Simulation summary

formula  case  method  remark  (+3/+2) charge transition level above the VBM of GaN [eV]  (+2/-1) charge transition level above the VBM of GaN [eV]
Ga-site vacancy with 2 H atoms added, near the interface of Al2O3 on (0001) GaN  3.4 Å deep in GaN, interface 1, Ga-face (0001) GaN/Al2O3  HISS  one site in one model; includes a wider rearrangement of the stack; the same calculation in HSE06 missed its lab check  1.32  1.67